{"compound": "monoclinic HfO2", "space_group": "P21/c", "system": "Si on Hf's site next to Sn on Hf's site, charge 0, atom: O with 1 Si at 1.67 Å, 1 Sn at 2.07 Å and 1 Hf at 2.11 Å, 1.7 Å from the defect", "method": "PBEsol ΔSCF on r2SCAN geometries", "remark": "such values missed their lab check", "core-level O 1s binding-energy shift (relative to the same site in the perfect crystal) [eV]": 1.12, "core-level O 1s binding-energy shift (relative to the mean over O's sites in the perfect crystal) [eV]": 0.89}
{"compound": "amorphous Ga-Zn oxide (Ga:Zn = 1:5)", "system": "O atom (neighbours Zn at 1.93 Å (which has 4 O), Zn at 1.95 Å (3 O), Ga at 1.96 Å (4 O), Zn at 1.97 Å (4 O); 2.86 Å from the defect) at an O vacancy (charge +2; the missing O was bonded to 4 Zn; nearest metals Zn at 2.4 Å, Zn at 2.5 Å, Zn at 2.5 Å, Zn at 2.7 Å and Zn at 3.6 Å)", "method": "LAK ΔSCF on r2SCAN geometries", "remark": "not checked against measurements; a learned potential made the glass; without the cell's charged background, about 0.2 eV higher per unit of positive charge", "core-level O 1s binding-energy shift (relative to its element's mean in the defect-free film) [eV]": 1.05}
{"compound": "Al₂O₃ film on the Al₀.₂₅Ga₀.₇₅N(0001) substrate", "system": "O atom (bonded to 3 Al at 1.82 to 1.91 Å; 5.2 Å from the defect's centre; 1.4 Å into the amorphous Al2O3 from the interface at the N face (000-1) of Al0.25Ga0.75N) at an O vacancy (charge +2; 2.9 Å into the amorphous Al2O3 from the interface at the N face (000-1) of Al0.25Ga0.75N) in a stack", "method": "HSE06 ΔSCF", "remark": "atoms' shifts narrowly missed their lab check; one small model of the interface; the glass has partly ordered; includes a wider rearrangement of the stack; atoms move off their sites", "core-level O 1s binding-energy shift (relative to the mean line inside the amorphous Al2O3 without the defect) [eV]": 1.58}
{"compound": "HfO₂/SiO₂ doped with La on (001)-oriented Si", "system": "O atom (bonded to 2 Si at 1.66 Å and 1 La at 2.98 Å; 2.8 Å into the amorphous SiO2 from the Si/SiO2 interface at the channel's upper face) in a stack", "method": "HSE06 ΔSCF", "remark": "atoms' shifts narrowly missed their lab check; one small model of the interface", "core-level O 1s binding-energy shift (relative to the mean line inside the amorphous SiO2 on the channel's upper face) [eV]": 0.44}
{"compound": "a-SiO₂ on a-InGaZnO₄", "system": "O atom (bonded to 2 Si at 1.61 to 1.64 Å with an angle of 140°; 1.9 Å into the amorphous SiO2 from the interface) in a stack", "method": "r2SCAN ΔSCF on HSE06 geometries", "remark": "atoms' shifts narrowly missed their lab check; one small model of the interface; includes this model's interface dipole", "core-level O 1s binding-energy shift (relative to the mean line inside the amorphous InGaZnO4) [eV]": 1.43}
{"compound": "clean α-Al₂O₃(0001) slab", "system": "O atom (in C2H7OSi; bonded to H and Si, and to Al of the surface) of reacted SiMe3(OH) (split into C2H7OSi (on Al and O) and CH3 (on Al)), coverage 0.73 per nm²", "method": "PBEsol ΔSCF on r2SCAN+rVV10 geometries", "remark": "not checked against measurements; other products may be lower", "core-level O 1s binding-energy shift (relative to O bonded to H and Si in gaseous SiMe3(OH)) [eV]": 1.02}
{"compound": "amorphous Al2O3 on amorphous In3GaZn2O8", "system": "O atom (bonded to 2 Al at 1.79 to 1.80 Å and 1 Ga at 1.90 Å; 1.3 Å into the amorphous Al2O3 from the interface) in a stack", "method": "r2SCAN ΔSCF on HSE06 geometries", "remark": "atoms' shifts narrowly missed their lab check; one small model of the interface; includes this model's interface dipole", "core-level O 1s binding-energy shift (relative to the mean line inside the amorphous In3GaZn2O8) [eV]": 1.35}
{"compound": "amorphous-phase InGaZnO₄", "system": "O atom (neighbours Ga at 1.88 Å (which has 4 O), Ga at 1.95 Å (5 O), Zn at 2.03 Å (4 O), In at 2.14 Å (5 O)), defect-free, quenched sample 8", "method": "LAK ΔSCF on r2SCAN geometries", "remark": "not checked against measurements; a learned potential made the glass", "core-level O 1s binding-energy shift (relative to its element's mean in the defect-free film) [eV]": 1.10}
{"compound": "zinc oxide (ZnO)", "system": "oxygen–zinc divacancy (VO–VZn), charge 0, atom: O with 3 Zn at 1.88 to 1.89 Å, 2.1 Å from the defect", "method": "r2SCAN ΔSCF", "remark": "such values missed their lab check", "core-level O 1s binding-energy shift (relative to the perfect crystal) [eV]": -1.18, "initial-state part of the O 1s shift (relative to the perfect crystal) [eV]": -1.21, "final-state (screening) part of the O 1s shift (relative to the perfect crystal) [eV]": 0.03}
{"compound": "baddeleyite (ZrO₂)", "system": "Rh substituting for Zr (RhZr), charge -1, atom: O with 1 Rh at 1.99 Å and 2 Zr at 2.05 to 2.09 Å, 2.0 Å from the defect", "method": "HSE06 ΔSCF on r2SCAN geometries", "remark": "such values missed their lab check", "core-level O 1s binding-energy shift (relative to the same site in the perfect crystal) [eV]": 0.09, "core-level O 1s binding-energy shift (relative to the mean over O's sites in the perfect crystal) [eV]": -0.16}
{"compound": "amorphous Al2O3 on amorphous InGaZn4O7", "system": "O atom (bonded to 2 Al at 1.75 to 1.84 Å and 1 In at 2.23 Å; 1.3 Å into the amorphous Al2O3 from the interface) in a stack", "method": "HSE06 ΔSCF", "remark": "atoms' shifts narrowly missed their lab check; one small model of the interface; includes this model's interface dipole", "core-level O 1s binding-energy shift (relative to the mean line inside the amorphous InGaZn4O7) [eV]": 0.20}
{"compound": "OH- and H-passivated Si(100)-2×1 (one of each per dimer, OH lining one side of the row and H the other)", "system": "O atom (in a molecule with no bond to the surface; bonded to H and C; donating an H bond to O) of intact adsorbed HCOOH, coverage 0.85 per nm²", "method": "HSE06 ΔSCF on r2SCAN+rVV10 geometries", "remark": "not checked against measurements; at best metastable, as a reacted form is lower; less sure, as electrons probably drifted into a level that the hole pulls down", "core-level O 1s binding-energy shift (relative to O bonded to H and C in gaseous HCOOH) [eV]": -2.38}
{"compound": "HfO2/SiO2 on Si0.75Ge0.25(001) strained to Si", "system": "O atom (bonded to 1 Si at 1.61 Å and 2 Hf at 2.11 to 2.26 Å; 0.4 Å into the amorphous SiO2 from the SiO2/HfO2 interface nearest the channel's lower face) in a stack", "method": "PBEsol ΔSCF on HSE06 geometries", "remark": "atoms' shifts narrowly missed their lab check; one small model of the interface; the alloy is an ordered stand-in", "core-level O 1s binding-energy shift (relative to the mean line inside the amorphous SiO2 on the channel's upper face) [eV]": -0.34, "initial-state part of the O 1s shift (relative to the mean line inside the amorphous SiO2 on the channel's upper face) [eV]": 0.25, "final-state (screening) part of the O 1s shift (relative to the mean line inside the amorphous SiO2 on the channel's upper face) [eV]": -0.59}
{"compound": "interface model of monoclinic HfO₂(001) on a-SiO₂", "system": "O atom (bonded to 1 Si at 1.66 Å and 2 Hf at 2.16 to 2.35 Å; 3.1 Å from the defect's centre; 0.4 Å into the monoclinic HfO2 from the interface) at an O vacancy (charge +2; 1.8 Å into the monoclinic HfO2 from the interface) in a stack", "method": "PBEsol ΔSCF on HSE06 geometries", "remark": "atoms' shifts narrowly missed their lab check; one small model of the interface; atoms move off their sites", "core-level O 1s binding-energy shift (relative to the same atom without the defect) [eV]": 0.47, "initial-state part of the O 1s shift (relative to the same atom without the defect) [eV]": 0.49, "final-state (screening) part of the O 1s shift (relative to the same atom without the defect) [eV]": -0.02}
{"compound": "amorphous oxide of In and Zn in the atomic ratio 1:1", "system": "O atom (of a hydroxyl; neighbours Zn at 1.98 Å (which has 5 O), In at 2.24 Å (5 O); H at 0.999 Å; 1.0 Å from the defect) at interstitial H (charge -1; as a hydroxyl; nearest metals Zn at 2.4 Å, Zn at 2.4 Å, Zn at 2.5 Å, In at 2.7 Å and In at 3.0 Å)", "method": "r2SCAN ΔSCF", "remark": "a learned potential made the glass; it may ionize in a larger cell; metals trap two of the electrons, and in HSE06 such forms are almost never as stable as charge +1; without the cell's charged background, about 0.2 eV higher per unit of positive charge", "core-level O 1s binding-energy shift (relative to its element's mean in the defect-free film) [eV]": 0.10}
{"compound": "rutile TiO₂", "space_group": "P4₂/mnm", "system": "H interstitial (Hᵢ), charge +1, atom: O with 1 H at 0.98 Å and 3 Ti at 2.11 to 2.13 Å, 1.0 Å from the defect", "method": "HSE06 ΔSCF on r2SCAN geometries", "remark": "such values missed their lab check; r2SCAN's shift here is within 25% of that measured for like bonds", "core-level O 1s binding-energy shift (relative to the perfect crystal) [eV]": 1.73}
{"compound": "a-In–Ga–Zn–O with cation ratio In:Ga:Zn = 2:1:2", "system": "O atom (neighbours Zn at 2.05 Å (which has 4 O), In at 2.16 Å (5 O), In at 2.32 Å (5 O), In at 2.32 Å (5 O)), defect-free, quenched sample 1", "method": "r2SCAN ΔSCF", "remark": "not checked against measurements; a learned potential made the glass", "core-level O 1s binding-energy shift (relative to its element's mean in the defect-free film) [eV]": -0.57}
{"compound": "amorphous In-Ga-Zn oxide (In:Ga:Zn = 4:2:3)", "system": "O atom (neighbours Zn at 1.98 Å (which has 4 O), Zn at 2.03 Å (4 O), In at 2.15 Å (5 O), In at 2.28 Å (4 O); 2.82 Å from the defect) at an O vacancy (charge 0; the missing O was bonded to 2 In and 2 Zn; nearest metals In at 2.1 Å, Zn at 2.1 Å, Zn at 2.6 Å, In at 3.2 Å and In at 3.5 Å)", "method": "LAK ΔSCF on r2SCAN geometries", "remark": "not checked against measurements; a learned potential made the glass; it may ionize in a larger cell; includes a lasting rearrangement of the glass", "core-level O 1s binding-energy shift (relative to its element's mean in the defect-free film) [eV]": -0.21}
{"compound": "amorphous oxide of In and Ga in the atomic ratio 1:1", "system": "O atom (neighbours Ga at 1.93 Å (which has 5 O), In at 2.18 Å (6 O), In at 2.19 Å (7 O), In at 2.36 Å (6 O); 2.48 Å from the defect) at interstitial H (charge -1; as H on metal; nearest metals Ga at 1.7 Å, In at 2.0 Å, Ga at 2.7 Å, In at 3.3 Å and In at 3.3 Å)", "method": "LAK ΔSCF on r2SCAN geometries", "remark": "not checked against measurements; a learned potential made the glass; usually not the lowest form at this charge; without the cell's charged background, about 0.2 eV higher per unit of positive charge", "core-level O 1s binding-energy shift (relative to its element's mean in the defect-free film) [eV]": -0.81}
{"compound": "low quartz (SiO₂)", "system": "S–Zr complex (SO–ZrSi), charge 0, atom: O with 1 Si at 1.60 Å and 1 Zr at 1.94 Å, 1.9 Å from the defect", "method": "HSE06 ΔSCF on r2SCAN geometries", "remark": "such values missed their lab check", "core-level O 1s binding-energy shift (relative to the perfect crystal) [eV]": -1.09}
{"compound": "a-In–Ga–Zn–O with cation ratio In:Ga:Zn = 4:1:1", "system": "O atom (neighbours Ga at 1.96 Å (which has 5 O), In at 2.19 Å (6 O), In at 2.19 Å (5 O), In at 2.32 Å (7 O); 3.99 Å from the defect) at an O vacancy holding one H (charge -1; as H on metal; the missing O was bonded to 3 In and 1 Zn; nearest metals Ga at 1.7 Å, In at 1.7 Å, In at 2.5 Å, In at 2.9 Å and Zn at 3.2 Å)", "method": "r2SCAN ΔSCF", "remark": "not checked against measurements; a learned potential made the glass; metals trap two of the electrons, and in HSE06 such forms are almost never as stable as charge +1; without the cell's charged background, about 0.2 eV higher per unit of positive charge", "core-level O 1s binding-energy shift (relative to its element's mean in the defect-free film) [eV]": -0.44}
{"compound": "amorphous Ga-Zn oxide (Ga:Zn = 2:1)", "system": "O atom (neighbours Ga at 1.82 Å (which has 4 O), Zn at 1.93 Å (4 O), Zn at 1.94 Å (4 O)), defect-free, quenched sample 2", "method": "HSE06 ΔSCF on r2SCAN geometries", "remark": "not checked against measurements; a learned potential made the glass", "core-level O 1s binding-energy shift (relative to its element's mean in the defect-free film) [eV]": -0.29}
{"compound": "beta-Ga2O3", "space_group": "C2/m", "system": "W on Ga's site, charge +3, on the Ga site with 6 O at 1.94 to 2.07 Å, atom: O with 1 W at 1.94 Å and 3 Ga at 1.95 to 2.26 Å, 1.9 Å from the defect", "method": "HSE06 ΔSCF on r2SCAN geometries", "remark": "such values missed their lab check", "core-level O 1s binding-energy shift (relative to the same site in the perfect crystal) [eV]": 1.65, "core-level O 1s binding-energy shift (relative to the mean over O's sites in the perfect crystal) [eV]": 1.75}
{"compound": "sinoite (Si₂N₂O)", "system": "P substituting for Si (PSi), charge +1, atom: O with 1 P at 1.56 Å and 1 Si at 1.69 Å, 1.6 Å from the defect", "method": "PBEsol ΔSCF on r2SCAN geometries", "remark": "such values missed their lab check", "core-level O 1s binding-energy shift (relative to the perfect crystal) [eV]": 1.69}